Simulation summary

r2SCAN+rVV10 predicts that GdSeI in Pmmn has a sliding barrier ΔE_slide of 4.97 meV/Å^2 and an interlayer slip barrier (harder-to-shear interface if there are two) of 4.97 meV/Å^2.
r²SCAN predicts that Y2NiRh4B4 in Fmmm has a density ρ of 8.05 g/cm³, a ΔE vs. competing phases of 25 meV atom⁻¹, a cohesive energy Ec of 6.12 eV/atom and a DOS at EF of 0.37 per eV per atom.